compound & space group & system & theory & remark & result \\
\hline
P & - & 2D sheet, +1.6% uniaxial strain along the shortest lattice vector, other dimensions fixed & GGA-PBEsol & - & ⟨d$_{NN}$⟩ 2.233 Å; thickness t measured between outermost atomic centres 2.118 Å; shortest P nearest-neighbour distance 2.233 Å; longest P bond length in the first coordination shell 2.241 Å \\
ε-TiH$_2$ & - & under biaxial strain of +1.6% in the (001) plane, other dimensions fixed & r²SCAN & - & ⟨d$_{NN}$⟩ 1.932 Å; shortest Ti nearest-neighbour distance 1.932 Å; longest Ti bond length in the first coordination shell 1.932 Å \\
anti-Ruddlesden-Popper Ca$_4$Sb$_2$O & - & constrained to the Ca$_4$Bi$_2$O lattice & GGA-PBEsol & - & ⟨d$_{NN}$⟩ 2.694 Å; average Sb-site bond length (9 nearest neighbors) 3.296 Å \\
Sn$_2$SSe$_3$ & P2/m & under biaxial strain of +3.6% in the (001) plane, other dimensions fixed & PBE+D3(BJ) & - & ⟨d$_{NN}$⟩ 2.726 Å; shortest Se nearest-neighbour distance 2.757 Å; longest Se bond length in the first coordination shell 2.763 Å \\
InAgRb$_2$F$_6$ & Fm$\bar{3}$m & constrained to the Cs$_2$AgInF$_6$ lattice & GGA-PBEsol & - & ⟨d$_{NN}$⟩ 2.346 Å; average Rb-site bond length (12 nearest neighbors) 3.190 Å \\
NbZrPb$_2$O$_6$ & Fm$\bar{3}$m & [110], [001] shear strain component = +0.75% & GGA-PBE & - & ⟨d$_{NN}$⟩ 2.195 Å; shortest Pb nearest-neighbour distance 2.849 Å; longest Pb bond length in the first coordination shell 2.989 Å \\
rhombohedral RbGeI$_3$ & - & - & GGA-PBEsol & doubtful: the k-mesh, or the interpolation on it, may be too coarse & ⟨d$_{NN}$⟩ 3.096 Å; shortest I nearest-neighbour distance 2.851 Å; longest I bond length in the first coordination shell 2.966 Å \\
CuTeMoO$_6$ & - & 2D sheet & r²SCAN & - & ⟨d$_{NN}$⟩ 1.849 Å; thickness t measured between outermost atomic centres 7.591 Å; unit-cell edge length a 5.145 Å; average Cu-site bond length (4 nearest neighbors) 2.039 Å \\
TeCrO6 & Amm2 & on the lattice of WCrO6 & r²SCAN+rVV10 & - & ⟨d$_{NN}$⟩ 1.765 Å; average Te-site bond length (6 nearest neighbors) 1.928 Å \\
V$_2$Na$_2$O$_3$S$_3$ & R3 & constrained to the Na$_2$Ta$_2$O$_3$S$_3$ lattice & GGA-PBE & - & ⟨d$_{NN}$⟩ 2.295 Å; avg. 1NN shell distance (V site) 2.106 Å \\
Al3As2Sb & I-4m2 & +1.5% uniaxial strain along [001], other dimensions held & r²SCAN & - & ⟨d$_{NN}$⟩ 2.522 Å; shortest Sb nearest-neighbour distance 2.636 Å; longest Sb bond length in the first coordination shell 2.636 Å \\
WC-type NbN & P-6m2 & +3% uniaxial strain along [1-100], other dimensions held & GGA-PBEsol & - & ⟨d$_{NN}$⟩ 2.227 Å; shortest N nearest-neighbour distance 2.227 Å; longest N bond length in the first coordination shell 2.250 Å \\
NiPtCoW & Pmmm & constrained to the FeCoPtNi lattice & GGA-PBEsol & - & ⟨d$_{NN}$⟩ 2.548 Å; average W-site bond length (12 nearest neighbors) 2.570 Å \\
orthorhombic NiGe & - & [001], [100] shear strain component = +3% & GGA-PBEsol & - & ⟨d$_{NN}$⟩ 2.324 Å; shortest Ge nearest-neighbour distance 2.301 Å; longest Ge bond length in the first coordination shell 2.522 Å \\
HfO$_2$ & P4$_2$/mnm & constrained to the VO$_2$ lattice & GGA-PBE & - & ⟨d$_{NN}$⟩ 1.919 Å; average Hf-site bond length (6 nearest neighbors) 1.933 Å \\
MoSeTe & - & 2D sheet, +1.5% in-plane biaxial strain & GGA-PBEsol & - & ⟨d$_{NN}$⟩ 2.623 Å; thickness t measured between outermost atomic centres 4.138 Å; shortest Se nearest-neighbour distance 2.583 Å; longest Se bond length in the first coordination shell 2.632 Å \\
Sc$_3$GaIn$_2$S$_9$ & - & 2D sheet & GGA-PBEsol & doubtful & ⟨d$_{NN}$⟩ 2.479 Å; thickness t measured between outermost atomic centres 5.875 Å \\
AlGa$_3$N$_4$ & P3m1 & -2.25% axial strain along [0001] at fixed cross-section & GGA-PBE & - & ⟨d$_{NN}$⟩ 1.928 Å; shortest Ga nearest-neighbour distance 1.945 Å; longest Ga bond length in the first coordination shell 1.958 Å \\
Al$_2$InGaO$_6$ & R3 & +2% equibiaxial strain in (0001), other strain components zero & GGA-PBE & - & ⟨d$_{NN}$⟩ 1.954 Å; shortest Al nearest-neighbour distance 1.915 Å; longest Al bond length in the first coordination shell 2.046 Å \\
HfNbSe3Te & - & sheet & GGA-PBEsol & - & ⟨d$_{NN}$⟩ 2.638 Å; thickness t measured between outermost atomic centres 3.490 Å; unit-cell edge length a 3.580 Å; cell length b 6.246 Å; average Nb-site bond length (6 nearest neighbors) 2.667 Å \\
SnTiZrS$_6$ & - & 2D sheet, constrained to the ZrTiSnSe$_6$ lattice & GGA-PBEsol & - & ⟨d$_{NN}$⟩ 2.482 Å; thickness t measured between outermost atomic centres 2.953 Å; average S-site bond length (3 nearest neighbors) 2.548 Å \\
RuHfSr$_2$O$_6$ & C2/m & under biaxial strain of +2% in the (001) plane, other dimensions fixed & GGA-PBE & - & ⟨d$_{NN}$⟩ 2.152 Å; shortest Sr nearest-neighbour distance 2.625 Å; longest Sr bond length in the first coordination shell 3.150 Å \\
TiHfO$_4$ & R$\bar{3}$m & constrained to the HfZrO$_4$ lattice & GGA-PBE & - & ⟨d$_{NN}$⟩ 2.182 Å; average Ti-site bond length (8 nearest neighbors) 2.184 Å \\
Ni$_4$SiGe$_3$ & Pm & under biaxial strain of -2.4% in the (100) plane, other dimensions fixed & r²SCAN & - & ⟨d$_{NN}$⟩ 2.287 Å; shortest Si nearest-neighbour distance 2.240 Å; longest Si bond length in the first coordination shell 2.386 Å \\
GaScMgO$_4$ & R3m & under biaxial strain of +3% in the (0001) plane, other dimensions fixed & r²SCAN & - & ⟨d$_{NN}$⟩ 2.003 Å; shortest Ga nearest-neighbour distance 1.930 Å; longest Ga bond length in the first coordination shell 1.967 Å \\
W4MoC5 & Cm & -3% uniaxial strain along [010], other dimensions held & r²SCAN & - & ⟨d$_{NN}$⟩ 2.176 Å; shortest W nearest-neighbour distance 2.174 Å; longest W bond length in the first coordination shell 2.197 Å \\
sphalerite ZnTe & - & under biaxial strain of +3% in the (001) plane, other dimensions fixed & GGA-PBEsol & - & ⟨d$_{NN}$⟩ 2.679 Å; shortest Te nearest-neighbour distance 2.679 Å; longest Te bond length in the first coordination shell 2.679 Å \\
Cr$_2$MoSi$_6$ & C222 & under biaxial strain of -2.4% in the (001) plane, other dimensions fixed & GGA-PBE & - & ⟨d$_{NN}$⟩ 2.463 Å; shortest Si nearest-neighbour distance 2.436 Å; longest Si bond length in the first coordination shell 2.582 Å \\
NbSTe & - & sheet, on the lattice of PtSTe & GGA-PBEsol & - & ⟨d$_{NN}$⟩ 2.596 Å; thickness t measured between outermost atomic centres 3.225 Å \\
MoNbS$_4$ & - & 2D sheet & GGA-PBEsol & - & ⟨d$_{NN}$⟩ 2.410 Å; thickness t measured between outermost atomic centres 3.116 Å; unit-cell edge length a 3.233 Å; cell length b 5.607 Å; average Nb-site bond length (6 nearest neighbors) 2.441 Å \\
Rh$_2$PtRu$_3$ & P3m1 & under biaxial strain of -3% in the (0001) plane, other dimensions fixed & DFT-LDA & - & ⟨d$_{NN}$⟩ 2.576 Å; shortest Ru nearest-neighbour distance 2.542 Å; longest Ru bond length in the first coordination shell 2.699 Å \\
Al$_2$Co & Cmcm & constrained to the TiAl$_2$ lattice & GGA-PBEsol & - & ⟨d$_{NN}$⟩ 2.628 Å; average Co-site bond length (12 nearest neighbors) 2.880 Å \\